First-principles data

According to r2SCAN+rVV10//rev-vdW-DF2, the reaction Ru(acac)2(CO)2* → Ru(CH3C(O)CHC(CH2)O)(acac)(CO)2* + H* on Ru(0001) precovered with 7.5 H per nm² (1.59 nm² cell, acac: acetylacetonate) (remark: the same calculation in rev-vdW-DF2 missed its lab check on clean surfaces' barriers) has an activation barrier relative to the adsorbed reactant of 0.05 eV and a change in transition-state energy from the clean surface, with both energies relative to the gas of 0.46 eV. According to DFT-PBEsol, palladinite (palladous oxide) (structure optimized with r2SCAN) (remark: it has a gap, or nearly one, in some functional, so may be no metal) has a Sharvin conductance per unit area through the (001) plane of 0.124 ×10¹⁵ S/m², a Sharvin conductance per unit area through the (100) plane of 0.176 ×10¹⁵ S/m², a Sharvin conductance per unit area through the (110) plane of 0.182 ×10¹⁵ S/m², a Sharvin conductance per unit area through the (101) plane of 0.168 ×10¹⁵ S/m² and a Sharvin conductance per unit area through the (111) plane of 0.177 ×10¹⁵ S/m². At the r2SCAN+rVV10 level, a C atom (in C7H6O; bonded to 3 C) of reacted benzaldehyde (turned into C8H9O (with CH3 from the slab, on Si)) on α-cristobalite SiO2(101) with 2.4 OSiMe3 and 2.4 OH per nm² (coverage 0.61 per nm²) (remark: one of several forms of this termination; other products may be lower) shows a length of the shortest carbon–carbon bond of 1.39 Å, a longest C–C bond length of 1.51 Å and a height h above the top non-H atom of the adsorbate-free slab of -0.3 Å. At the ωB97M(2) with measured sublimation enthalpies and rev-vdW-DF2's formation energy of the solid level, the reaction Ti(C6H6)2(g) + Al(C2H5)3(g) → TiAl(s) + 3/2 C6H6(g) + 9/2 C2H4(g) (remark: the same calculation in ωB97M-V missed its lab check) shows a heat of reaction at 298 K (ΔH) of 2.06 eV. At the r2SCAN+rVV10 level, Rh(acac)3 adsorbed on bare Cu(111) (molecularly adsorbed at 0.67 per nm²) shows a shortest non-bonded adsorbate H to surface Cu distance of 2.33 Å and a largest change in rhodium-oxygen bond length on adsorption of 0.020 Å. According to DFT (LDA), an R-type H-MoTe$_{2}$ homobilayer undergoing interlayer translation from AbA BcB to AbA CaC registry (in-plane lattice strained -4% along both axes, site letters run upward, cations lowercase and anions uppercase) (remark: not checked against measurements) has a monolayer 2D elastic constant C11 of 135.0 N/m and a monolayer 2D elastic constant C12 of 25.8 N/m. At the ωB97M-V//PBE0-D3(BJ) level, the gas-phase reaction [BH2(vinyl)]2 → 2 BH2(vinyl) (remark: not checked against measurements) shows a ΔH$_{diss}$ at 298 K of 118.0 kJ/mol, a reaction Gibbs free energy at 298 K and 1 bar of 63 kJ/mol, a reaction Gibbs free energy at 500 K and 1 bar of 24 kJ/mol and a reaction Gibbs free energy at 700 K and 1 bar of -14 kJ/mol. According to harmonic transition-state theory on RPBE//rev-vdW-DF2, the reaction N(CH3)2* → CH3NCH2* + H* on Al/Sc-terminated Al3Sc(111) has a decadic logarithm of the forward rate coefficient in s⁻¹ at 200 °C of 4.6, a decadic logarithm of the forward rate coefficient in s⁻¹ at 300 °C of 6.0, a decadic logarithm of the forward rate coefficient in s⁻¹ at 400 °C of 7.1 and a common logarithm of the rate constant of the back reaction in s⁻¹ per site, at 300 °C and unit coverages of 3.1. At the LAK on r2SCAN geometries level, an H atom (neighbours Zn at 1.80 Å (which has 4 O), Zn at 1.88 Å (3 O), In at 2.06 Å (4 O); nearest O at 2.61 and 2.76 Å) at an O vacancy holding one H (charge +1; as H on metal; the missing O was bonded to 1 In and 3 Zn; nearest metals Zn at 1.9 Å, Zn at 2.0 Å, In at 2.0 Å, Zn at 2.8 Å and Zn at 3.3 Å) in InGaZnO$_{4}$ in the amorphous phase (remark: such values missed their lab check, which had only other elements; a learned potential made the glass; includes a lasting rearrangement of the glass) shows a C_Q(²H) of -0.036 MHz and a η (EFG) of 0.31. According to B3LYP-D4/C-PCM, the transition state in the aqueous cleavage of the Ga-N bond of GaCl2(H2O)-NH2 (a cluster model of GaN) by water (3 further explicit waters, in pure water, hydrolysis; at this point: Ga-N breaks) has a gallium–nitrogen separation along the bond to the leaving group of 2.951 Å and an abs(ν$_{imag}$) of 142 cm^-1. At the DFT-HSE06 level, a dangling bond of O3≡Si• type near the Si(111)/SiO$_{2}$ interface (4.8 Å into the a-SiO$_{2}$ from interface 2) (remark: one site in one model; this method missed its lab check) shows a thermodynamic charge-state transition energy (+1/0) from the top of the silicon valence band of 0.01 eV, an E$_{C}$ − E$_{t}$ (+1/0, Si) of 1.11 eV, a trap energy E$_{T}$ − E$_{V}$ for the +1/0 transition, with respect to the a-SiO$_{2}$ valence band of 3.60 eV and an E$_{C}$ − E$_{t}$ (+1/0, a-SiO$_{2}$) of 3.87 eV. At the collision-limit rate theory on CCSD(T)//ωB97X-D3(BJ) level, the gas-phase proton-transfer reaction IrCl(CO)$_{3}$ + CH$_{3}$OH → Ir(CH$_{3}$O)(CO)$_{3}$ + HCl (remark: the same calculation in ωB97M-V missed its lab check on rates; no saddle was found, and the real rate may be far lower) shows a base-10 logarithm of an upper limit to the limiting high-pressure rate constant k$_{∞}$ in cm³ molecule⁻¹ s⁻¹ at 100 °C of -22.3, a base-10 logarithm of an upper limit to the limiting high-pressure rate constant k$_{∞}$ in cm³ molecule⁻¹ s⁻¹ at 200 °C of -19.7, a base-10 logarithm of an upper limit to the limiting high-pressure rate constant k$_{∞}$ in cm³ molecule⁻¹ s⁻¹ at 300 °C of -18.0 and a base-10 logarithm of an upper limit to the limiting high-pressure rate constant k$_{∞}$ in cm³ molecule⁻¹ s⁻¹ at 400 °C of -16.7. According to transition-state theory on HSE06-D3(BJ)//r2SCAN+rVV10, the reaction N-H* + MoCl5 → N-MoCl4* + HCl at a full inhibitor layer of butanoic acid (bound by nPrCOOH + NH2* → C4H7O2* + NH3; 4.3 per nm²) on amorphous Si$_{3}$N$_{4}$ with surface densities of 4.3 NH$_{2}$ and 4.3 NH per nm² (1.16 nm² periodic slab, gas held at 10 Pa) (remark: not checked against measurements; from a constrained structure, not a true saddle; its edge-sharing tetrahedra may be unusually reactive; one patch of a glass that a learned potential made; the slab has a lower form; with estimated vibrations) has a log10 of the reaction probability at 400 °C of -14.5. According to harmonic transition-state theory on optB88-vdW//rev-vdW-DF2, HCOOH* dissociation to CHOH* + O* on O/Mo(110) with an initial coverage of 10.7 O atoms/nm² (simulation cell of 1.12 nm² in the surface plane) (remark: the same calculation in rev-vdW-DF2 missed its lab check on clean surfaces' barriers; the layer has a lower arrangement that the search missed; the barrier may be far too high, as the path may not begin at the reactant's lowest pose; counts from the reactant's rearranged layer; the top may be too high, as its layer is in a higher form than the reactant's; any barrier to entering the layer is left out) has a log10 of the reactive uptake coefficient at 300 °C, excluding site blocking by the layer of -5.0. At the scalar-relativistic MP2 level, an isolated pair of neutral As and Rb atoms (lowest electronic state found, relative to the separate atoms) (remark: not checked against measurements) shows an E$_{int}$ at R = 0.4 Å of 3709.9 eV, an E$_{int}$ at R = 0.45 Å of 2644.6 eV, an E$_{int}$ at R = 0.5 Å of 1948.3 eV, an E$_{int}$ at R = 0.6 Å of 1096.7 eV, an E$_{int}$ at R = 0.7 Å of 613.5 eV and an E$_{int}$ at R = 0.8 Å of 367.9 eV. According to r2SCAN+rVV10, initially clean RuAl(110) after adsorption of 12.0 N atoms per nm² (lateral cell area of 1.00 nm²) (remark: a rebuilt layer, which a real surface needn't reach; from a provisional projection; r2SCAN+rVV10's magnetism here may be an artefact) has an initial-state average ICOHP of the back bonds to Ru left unbroken, for surface Al that gains 1 added N neighbors of -1.71 eV and an ICOHP_avg,after of retained Al–Ru back bonds for surface Al coordinated by 1 added N of -1.55 eV. At the transition-state theory on HSE06-D3(BJ)//r2SCAN+rVV10 level, the reaction CF3COOH → C2O2F3* + H* on a-Al$_{2}$O$_{3}$ with a surface OH coverage of 7.2 per nm² (1.11 nm² periodic slab, gas held at 10 Pa) (remark: r2SCAN+rVV10 missed its lab check on sticking probabilities; no saddle was found; one patch of a glass that a learned potential made; the product can fall back, so it assumes a further step that takes 1 s; the slab has a lower form) shows a log₁₀ of the net reaction rate per surface site (s⁻¹) at 150 °C, side reactions ignored of 4.3, a log₁₀ of the net reaction rate per surface site (s⁻¹) at 250 °C, side reactions ignored of 1.6, a log₁₀ of the net reaction rate per surface site (s⁻¹) at 350 °C, side reactions ignored of -0.9 and a log₁₀ of the net reaction rate per surface site (s⁻¹) at 450 °C, side reactions ignored of -2.7. At the r2SCAN on r2SCAN+rVV10 geometries level, the reaction Si-Si + HF → Si-F + H-Si of one molecule with one Si-Si bond in silicon-rich hydrogenated amorphous silicon nitride (SiN:H) with 13% H (modelled as Si52N56H16) (at one 2.34 Å bond picked as typical, with the attacked Si bonded to 3 N and 1 Si, and the leaving Si to 3 N and 1 Si at angles of 94°, 101° and 129° to the bond) (remark: barely checked against measurements; the glass is a bond-switching model; other bonds change too; probably about 0.2 eV too low, to judge by coupled cluster on molecules; the highest of 2 saddles) shows an energy of the activated complex relative to the free gas and the bare glass of 1.85 eV and an activation energy relative to the molecule's lowest-energy state next to the bond of 2.03 eV. At the PBEsol on HSE06 geometries level, zirconium at an interstitial site (Zr$_\text{i}$) in diamond cubic elemental silicon (charge 0, spin 1, about C3v symmetry, nucleus: Si with 4 Si at 2.31 to 2.49 Å and 1 Zr at 2.48 Å, 2.48 Å from the atom with the most spin) (remark: the ground state is unsure; not fully relaxed) shows a net spin within the atom's Voronoi cell of 0.038 electrons. According to r2SCAN-D4//ωB97X-D3(BJ), gaseous PtOBr2⁺ (doublet, cation of: dibromooxoplatinum) has a ΔE$_{elec}$ (quartet − doublet) of 0.53 eV. At the r2SCAN+rVV10 level, a bilayer of WSSe (S-W-Se from the bottom) on MoSe2 with its upper layer shifted 1/6 of the cell's long diagonal from AbA AcA stacking (sites lettered from the bottom, anions in capitals, strained to a common lattice, AbA BaB is at 1/3) (remark: not checked against measurements) shows an energy relative to AbA BaB stacking of 44.95 meV per unit cell, a van der Waals gap (distance between facing atomic planes) of 3.517 Å and a potential step (top vacuum minus bottom vacuum) of 674.7 mV. According to HSE06-D3(BJ)//r2SCAN+rVV10, the reaction N-H* + AlMe2(OiPr) → N-AlMe(OiPr)* + CH4 (first ligand exchange) on AlN(10-10) with NH$_{2}$ on every surface Al and H on every surface N, one per atom (0.93 nm² slab cell) (remark: not checked against measurements; other bonds change too) has a reaction energy after desorption of the gaseous product, relative to the separated reactants of -2.53 eV, a reaction energy from separated reactants to adsorbed products, before desorption of -2.76 eV and a product desorption energy of 0.23 eV. At the ωB97M-V//ωB97X-D3(BJ) level, gaseous SnCl⁻ (triplet, anion of: tin monochloride) (remark: the singlet is spin-contaminated, so the true gap is probably about twice this) shows a singlet energy relative to the triplet (without ZPE) of 0.18 eV. According to r2SCAN+rVV10, a t-HfO$_{2}$ (100) slab in vacuum (P42/nmc, 16 cation layers) (Miller indices referred to a 3.6 × 3.6 × 5.2 Å cell, clean surface) (remark: not checked against measurements) has an average cation Bader charge in cation layer 1 from the surface (averaged over both surfaces) of 2.60 e, an average cation Bader charge in cation layer 2 from the surface (averaged over both surfaces) of 2.63 e, an average cation Bader charge in cation layer 3 from the surface (averaged over both surfaces) of 2.64 e, an average cation Bader charge in cation layer 4 from the surface (averaged over both surfaces) of 2.67 e, an average cation Bader charge in cation layer 5 from the surface (averaged over both surfaces) of 2.66 e and an average cation Bader charge in cation layer 6 from the surface (averaged over both surfaces) of 2.68 e. At the DFT-r2SCAN level, a lithium substitutional (Li$_\text{Rh}$) in elemental rhodium [Fm-3m] shows a Li Bader charge of 0.85 e, a μ(Li) of 0.0 μB, a V$_{rel}$ of -1.9 Å3 and a shortest lithium-rhodium distance of 2.67 Å. At the LAK level, Pd$_{2}$PbBi [Cm] (geometry optimized at the r²SCAN level, axis convention c < a < b) shows an average carrier speed at the Fermi level of 6.71 ×10⁵ m/s. According to LC-ωPBE-D3(BJ)/SMD//B3LYP-D4, the aqueous cleavage of the Si-O bond of SiF2-O in the ring SiF2O(SiH2O)3 (a cluster model of SiO2) by water (helped by H3PO4) (associative pathway, 3 additional explicit waters, etchant concentration 1 mol/L) (remark: this method missed its lab check; the change with temperature is unreliable) has a per-bond log10 TST rate (rate in s⁻¹) for 1 M etchant at T = 80 °C of 3.9 and a per-bond log10 TST rate (rate in s⁻¹) for 1 M etchant at T = 160 °C of 3.3. According to LAK on r2SCAN geometries, a Ga atom (bonded to 4 O; 3.12 Å from the defect) at interstitial H (charge -1; as H on metal; nearest metals Zn at 1.7 Å, Zn at 1.8 Å, Zn at 1.9 Å, Ga at 3.1 Å and Ga at 3.5 Å) in amorphous GaZnO_x (Ga/Zn = 2/1) (remark: such values missed their lab check; a learned potential made the glass; usually not the lowest form at this charge; includes a lasting rearrangement of the glass) has a quadrupole interaction constant C_Q of the ⁷¹Ga nucleus of -19.9 MHz. According to ωB97M(2) with measured sublimation enthalpies and rev-vdW-DF2's formation energy of the solid, the reaction Ru(acac)2(CO)2(g) + 4 Al(CH3)2Cl(g) + H2(g) → RuAl2(s) + 2 Al(CH3)Cl2(g) + 2 CH3CCC(CH3)O(g) + 2 CO(g) + 6 CH3(g) + 2 H2O(g) (acac: acetylacetonate) (remark: the same calculation in ωB97M-V missed its lab check) has a heat of reaction at 298 K (ΔH) of 14.00 eV. According to PBE0-D3(BJ)//ωB97X-D3(BJ), electron-impact cracking of GaH(AsH$_{3}$) gas to Ga(AsH$_{3}$)⁺ + H + 2e⁻ (remark: not checked against measurements) has a 0 K thermochemical limit for the reaction of 8.13 eV. According to DFT-PBEsol, wurtzite-structure Zn$_{0.67}$Mg$_{0.33}$O with 2.08% cation-site occupancy by hafnium and 2.08% charge-compensating metal-site vacancies (σ = 0, single SQS configuration, Zn$_{30}$Mg$_{16}$HfO$_{48}$) (remark: not checked against measurements) has a longitudinal acoustic velocity along c (open circuit) of 5.99 km/s. At the HSE06//r2SCAN+rVV10 level, the reaction H(g) → H(surface) on wurtzite ZnO(10-10) slab with 11.9 hydrogen atoms adsorbed per square nanometer of its initially bare face (lateral cell area of 1.34 nm²) (remark: not checked against measurements) shows a mean ΔE$_{rxn}$ from zero up to this coverage of -2.54 eV.